tetragonal Ge (space group P4₃2₁2), [110], [001] shear strain component = +2.25% by PBEsol → E_strained − E_unstrained 1.590 meV atom⁻¹, shearing stress 1.108 GPa
orthorhombic Hf₂TaN (space group Cmmm), constrained to the Hf₂ZrN lattice by HSE06 → calculated band gap 0.00 eV